Zr3RuRh2 (P-3m1), (10-10) surface, 11.9 Å film by DFT-r2SCAN -> work function 3.69 eV
Nb-Co compound NbCo$_{5}$ (Cmmm, orthorhombic), (100)-oriented surface, film 5.3 angstroms in thickness by DFT-HSE06 -> calculated band gap 0.00 eV
Ti-Bi compound TiBi$_{2}$ (Fddd, orthorhombic), (100)-oriented surface, film 4.3 angstroms in thickness by DFT-r2SCAN (remark: doubtful) -> density of states within about 0.2 eV of the Fermi level 0.681 states/eV per atom
chromium mononitride (I4/m, tetragonal), Co incorporated on the Cr sublattice, 1/12 substitution by DFT-HSE06 (remark: doubtful: the cells may differ in a second way, such as a distortion that only some of them made, so their differences needn't come from the stated change) -> substitution energy 0.61 eV
HfFeGe (P4/nmm) by DFT-r2SCAN -> volume 15.7 Å³/atom
Y$_{4}$SiAs$_{2}$Se (I$\bar{4}$m2, tetragonal), Bi incorporated on the Se sublattice, 1/8 substitution by BLYP -> density of states within about 0.4 eV of the Fermi level 0.252 states/eV per atom
TaNb3O8 (Immm), (001) surface, 10.5 Å film by DFT-PBEsol -> surface energy 1.10 J/m2
Pt-Ni-Ga compound Pt$_{4}$Ni$_{4}$Ga, thin (100)-oriented layer, film thickness ~8 Å, plane indexed on the ordered lattice, Au replacing the outermost Ni atoms by DFT-r2SCAN -> density of states within about 0.2 eV of the Fermi level 0.849 states/eV per atom
Ba$_{2}$AuO$_{2}$I (R$\bar{3}$m, rhombohedral), neutral I-on-Au antisite, 24-atom supercell, elemental reference states by DFT-PBEsol -> formation energy -0.76 eV
barium zirconium rhodium oxide (Ba$_{2}$ZrRhO$_{6}$) (Fm$\bar{3}$m, cubic) by PBEsol+DMFT -> largest lasting moment of a d shell in the paramagnet 0.754 μB, largest instantaneous moment of a d shell 1.400 μB
CdI2-type nickel(IV) oxide, Pd incorporated on the Ni sublattice, 1/18 substitution by r2SCAN+rVV10 -> substitution energy 1.70 eV
BeSiSb$_{2}$ (I$\bar{4}$2d, tetragonal), (110)-oriented surface, film 12.3 angstroms in thickness by LAK -> ionization potential 4.88 eV
Sr$_{2}$CdPAs (Cmc2$_{1}$, orthorhombic), (100)-oriented surface, film 8.7 angstroms in thickness by DFT-HSE06 -> surface energy 0.90 J/m2
W-Mo-Al compound WMo$_{14}$Al (P4/mmm, tetragonal) by DFT-r2SCAN -> lattice constant a 6.292 Å, lattice constant c 6.295 Å
niobium nickel arsenide (NbNiAs) (Pnma, orthorhombic), (100)-oriented surface, film 6.2 angstroms in thickness by DFT-HSE06 (remark: doubtful: it includes the strain energy of another functional's geometry) -> surface energy 2.46 J/m2
B20 nickel monosilicide, Li incorporated on the Ni sublattice, 1/16 substitution by DFT (LDA) -> density of states within about 0.4 eV of the Fermi level 0.377 states/eV per atom
In$_{4}$Se$_{3}$S, 2D slab by DFT-PBEsol -> electron effective mass 0.19 m_e
Na$_{8}$Mo$_{2}$N$_{4}$SO$_{3}$ (P1, triclinic) by DFT-PBEsol -> volume 16.1 Å³/atom
Co3B (Pnma), (100) surface, 10.2 Å film by r2SCAN+rVV10 -> magnetic moment 1.13 μB/atom
Co4NiCu2 (R-3m) by EAM (force field) -> shear modulus (Hill average) 64.85 GPa, Young's modulus (Hill average) 170.8 GPa, elastic constant C11 270.1 GPa, elastic constant C12 112.0 GPa, elastic constant C13 87.22 GPa, elastic constant C33 284.7 GPa
SnGeSe$_{2}$ (Cm, monoclinic), neutral vacant Se site (site 3 of 8), 48-atom supercell, elemental reference states by DFT-PBEsol (remark: doubtful: it relaxed to a cell whose proportions differ from the given one's by over 8%) -> formation energy 2.16 eV
Ir-Rh-Zn-Al compound IrRhZnAl (F$\bar{4}$3m, cubic) by DFT-PBEsol -> bulk modulus 228 GPa
Ba-Sr-Ag-Zn compound BaSrAg$_{2}$Zn$_{2}$ (P$\bar{3}$m1, trigonal), neutral vacant Ag site, 24-atom supercell, elemental reference states by optB88-vdW (remark: doubtful: it includes the strain energy of another functional's geometry) -> formation energy 0.81 eV
L12 CoPt$_{3}$, Rh incorporated on the Co sublattice, 1/8 substitution by DFT-HSE06 (remark: doubtful: it includes the strain energy of another functional's geometry) -> substitution energy 1.24 eV
cadmium mercury zinc telluride (Cd$_{2}$Hg$_{3}$Zn$_{2}$Te$_{7}$) (Cm, monoclinic) by DFT-PBEsol -> calculated gap between filled and empty levels 0.000 eV
Ti-Au-Sn compound TiAu$_{2}$Sn (P4/mmm, tetragonal), neutral vacant Ti site, supercell size: 32 atoms by DFT-PBEsol -> density of states within about 0.4 eV of the Fermi level 0.683 states/eV per atom
NbPd (C2/m), (100) surface, 9.1 Å film by MS1 -> work function 4.31 eV
Mn4RhCo3 (I4/mmm), neutral Co-on-Rh antisite, 32-atom cell by SOGGA -> density of states within about 0.4 eV of the Fermi level 0.866 states/eV per atom, spin polarisation near the Fermi level 71.27 %, net spin moment of the cell 64.79 μB, largest spin moment on one atom 2.968 μB
ZrPt2S6 (C2/m), sheet, 1 layer by DFT (LDA) (remark: doubtful: it includes the strain energy of another functional's geometry) -> formation energy -0.82 eV/atom
SrYSe$_{2}$F (P4/nmm, tetragonal), (101)-oriented surface, film 7.8 angstroms in thickness by DFT-HSE06 -> calculated smallest direct gap 2.175 eV
Ti-V-Mn-Cu compound Ti$_{6}$V$_{6}$Mn$_{2}$Cu (Fmmm, orthorhombic) by BEEF-vdW (remark: doubtful: it includes the strain energy of another functional's geometry) -> formation energy -0.07 eV/atom
cesium silver gold iodide (Cs$_{6}$Ag$_{3}$AuI$_{2}$) (C2, monoclinic) by PBE0 (remark: doubtful: it includes the strain energy of another functional's geometry) -> energy of mixing from Cs3Au2I and Cs3Ag2I in the C2/c structure 0.687 meV/atom